Simulation summary

We ran DFT (LDA) on Li2Cr9Si16 in C2, monoclinic (mid pair) (remark: doubtful: the moment doesn't fit the electron count, so bands are partly filled on this k-mesh) and found that its net spin magnetic moment per cell is 1.772 Bohr magnetons and its highest spin moment of any atom is 0.225 Bohr magnetons.
When a neutral Ca-on-In antisite defect (site 1 of 2) in PbIn2CaBr6 in R3, rhombohedral (30 atoms per supercell) is calculated with DFT (r2SCAN), the net spin magnetic moment per cell is 1 Bohr magnetons and the highest spin moment of any atom is 0.221 Bohr magnetons.